We ran r²SCAN on ScCr$_2$GeS$_6$ in #146 and found that its mean Bader basin volume (Sc) is 10.1 Å³, its mean Bader basin volume (Cr) is 9.9 Å³, its mean Bader basin volume (Ge) is 13.0 Å³ and its mean Bader basin volume (S) is 23.8 Å³.

We ran r²SCAN on Ca$_3$Au$_8$Bi in #156 and found that its mean Bader basin volume (Ca) is 14.0 Å³, its mean Bader basin volume (Au) is 23.2 Å³ and its mean Bader basin volume (Bi) is 28.1 Å³.